- ZrP2 in Pnma, (010) surface, 3.5 Å film: BLYP (remark: doubtful) average DOS within approximately ±0.2 eV of the Fermi level 0.343 states/eV per atom
- (0 1 0) Ta3WMo2 surface in Amm2, 8.0 Å film: PBEsol average DOS within approximately ±0.2 eV of the Fermi level 1.030 states/eV per atom
- (10-10) ZrTi2 surface in P6/mmm, 4.0 Å film: PBE average DOS within approximately ±0.2 eV of the Fermi level 2.549 states/eV per atom
- HfTaS2Se2 in P2/m: LDA average DOS within approximately ±0.2 eV of the Fermi level 0.347 states/eV per atom
- (3 1 1) fluorite-type platinum dialuminide surface in Fm-3m, 10.7 Å film: PBE average DOS within approximately ±0.2 eV of the Fermi level 0.470 states/eV per atom
- (1 1 0) Fe3Co2Pt surface in P4/mmm, 7.8 Å film: LDA average DOS within approximately ±0.2 eV of the Fermi level 0.920 states/eV per atom, spin polarization near the Fermi level -59.74 %, maximum atom-resolved spin moment 3.026 μB
- (11-20) A7 antimony surface, 4.4 Å film: r2SCAN average DOS within approximately ±0.2 eV of the Fermi level 0.285 states/eV per atom
- MnCoPtNi, (110) film, about 8 Å thick (on the ordered crystal's own axes): AM05 average DOS within approximately ±0.2 eV of the Fermi level 1.162 states/eV per atom, spin polarization near the Fermi level -34.65 %, maximum atom-resolved spin moment 3.718 μB
- PdNiGaAs in Pmn21, (100) surface, 5.2 Å film: r2SCAN average DOS within approximately ±0.2 eV of the Fermi level 0.575 states/eV per atom
- W3Ge2Si4, (100)-cut slab, about 12 Å thick ({112} on the underlying tetragonal axes): LDA average DOS within approximately ±0.2 eV of the Fermi level 0.418 states/eV per atom
- α′-Ag3In: PBE average DOS within approximately ±0.2 eV of the Fermi level 0.308 states/eV per atom, Fermi-surface average of vF 12.22 10⁵ m/s
- (0 0 1) Mo2CoS4 surface in C2/m, 10.8 Å film: PBE average DOS within approximately ±0.2 eV of the Fermi level 0.763 states/eV per atom
- (1 1 1) L12 ZrIr3 surface, 9.2 Å film: PBE+SOC average DOS within approximately ±0.2 eV of the Fermi level 1.097 states/eV per atom
- (1 0 0) Ag2CoSn surface in P4/nmm, 8.2 Å film: optB88-vdW average DOS within approximately ±0.2 eV of the Fermi level 0.826 states/eV per atom
- (0001) hexagonal close-packed palladium surface, 6.8 Å film: LDA average DOS within approximately ±0.2 eV of the Fermi level 2.303 states/eV per atom
- (11-20) RuCoNi surface in P3m1, 5.1 Å film: r2SCAN average DOS within approximately ±0.2 eV of the Fermi level 1.212 states/eV per atom, spin polarization near the Fermi level -2.45 %, maximum atom-resolved spin moment 2.036 μB
- (1 1 0) Ta2WRu surface in P4/mmm, 11.2 Å film: PBEsol average DOS within approximately ±0.2 eV of the Fermi level 0.756 states/eV per atom
- CoNiGeSi in P21/m, (010) surface, 4.9 Å film: PBEsol average DOS within approximately ±0.2 eV of the Fermi level 0.641 states/eV per atom
- SnPtSe4 in P2/m: rev-vdW-DF2 (remark: doubtful) average DOS within approximately ±0.2 eV of the Fermi level 0.086 states/eV per atom
- Fe5Co2 in C2/m: PBEsol (remark: doubtful) average DOS within approximately ±0.2 eV of the Fermi level 0.753 states/eV per atom, spin polarization near the Fermi level -29.77 %
- (0001) HfNi3 surface in R-3m, 12.7 Å film: r2SCAN average DOS within approximately ±0.2 eV of the Fermi level 0.409 states/eV per atom
- (10-10) hcp lanthanum surface, 12.7 Å film: PBEsol average DOS within approximately ±0.2 eV of the Fermi level 1.839 states/eV per atom
- Ni (nickel): PBEsol average DOS within approximately ±0.2 eV of the Fermi level 1.634 states/eV per atom, Fermi-surface average of vF 2.912 10⁵ m/s, spin polarization near the Fermi level -79.17 %, maximum atom-resolved spin moment 0.659 μB [measured: ordered moment 0.6 μB (fcc, for Ni, 0 K, neutron diffraction)]
- CoAgAs2 in P-3m1: LDA average DOS within approximately ±0.2 eV of the Fermi level 0.698 states/eV per atom, Fermi-surface average of vF 3.855 10⁵ m/s
- NbSb2 in C2/m, (010) surface, 7.2 Å film: r2SCAN average DOS within approximately ±0.2 eV of the Fermi level 0.568 states/eV per atom
- (1 1 0) full-Heusler CrCo2Al surface, 4.0 Å film: WC average DOS within approximately ±0.2 eV of the Fermi level 1.107 states/eV per atom, maximum atom-resolved spin moment 0.002 μB
- PtNi2Si6 in P-3m1: r2SCAN average DOS within approximately ±0.2 eV of the Fermi level 0.287 states/eV per atom
- Ba2Ca5 in C2/m: PBEsol average DOS within approximately ±0.2 eV of the Fermi level 1.367 states/eV per atom
- ordered Ge2.5Si0.5C in P3m1: PBE average DOS within approximately ±0.2 eV of the Fermi level 0.120 states/eV per atom
- (0 0 1) PdNiGeSi surface in P2_1, 11.1 Å film: r2SCAN+rVV10 average DOS within approximately ±0.2 eV of the Fermi level 0.445 states/eV per atom
- WO2 (tungsten dioxide), (110)-cut slab, about 10 Å thick, with Se for the outermost O: PBEsol average DOS within approximately ±0.2 eV of the Fermi level 0.405 states/eV per atom
- (1 1 0) TiCo2Hg surface in Fm-3m, 4.3 Å film: PBE average DOS within approximately ±0.2 eV of the Fermi level 1.097 states/eV per atom